DFT results

| Formula | Case | Theory | Remark | Total spin magnetisation in charge state +3 [μB] | Shortest bond length of the Si atom, to C, charge state +3 [Å] | Q(Si) from IAO analysis, charge state +3 [e] | Largest atomic Hirshfeld spin population, on Si, charge state +3 [μB] |
|---|---|---|---|---|---|---|---|
| Si-for-C substitution in the near-interface region of the SiO2/4H-SiC(11-20) stack | in 4H-SiC, 3.7 Å from interface 2, site coordinated by 4 Si | hybrid DFT (HSE06) | one site in one model; its depth differs with its charge | 1 | 1.879 | 0.74 | 0.16 |